Ba2Co2O5 in P21, #4 was studied in r2SCANh, where its formation energy equals -2.14 eV/atom.

Within r²SCAN, Cd3Be2O5 in P-421m is found to have a formation energy of -1.90 eV/atom.

Within r2SCAN+U, Cr2OsO6 in P42/mnm is found to have a formation energy of -1.87 eV/atom.

Ni2AlZr2N5 in R3m, #160 was studied in r²SCAN, where its formation energy equals -0.99 eV/atom.

SrFe6Sb in C2/m was studied in r²SCAN, where its formation energy equals -0.22 eV/atom.

Within r2SCAN+rVV10, B14Se5 in P21/m, #11 is found to have a formation energy of -0.17 eV/atom.

Within r²SCAN, Fe2(P2O7)Cl2 in P-3 is found to have a formation energy of -1.90 eV/atom.

Within r²SCAN, CuAl2-type Mo2B is found to have a formation energy of -0.33 eV/atom. Experimentally, it has a formation enthalpy of -25.5 kcal/mol (298 K).

Within r2SCAN+rVV10, AgSc2O2(PO4) in P21/c, #14 is found to have a formation energy of -2.87 eV/atom.

RuSnSi2As5 in P-1, #2 was studied in r2SCAN+rVV10, where its formation energy equals -0.06 eV/atom.

SrGaRuO5 in C2/c, #15 was studied in r²SCAN, where its formation energy equals -2.00 eV/atom.

Within r²SCAN, Nb3Mn3ZnSi2 in P-6, #174 is found to have a formation energy of -0.42 eV/atom.

Within r2SCAN+rVV10, AlGeSe in R-3m is found to have a formation energy of -0.58 eV/atom.

Within r²SCAN, La4Co5Ir in C2/m, #12 is found to have a formation energy of -0.17 eV/atom.

AgGaO2 in I-42d, #122 was studied in r2SCAN+rVV10, where its formation energy equals -1.36 eV/atom.

Within r²SCAN, MgFe3Ni3P4 in P-6m2, #187 is found to have a formation energy of -0.49 eV/atom.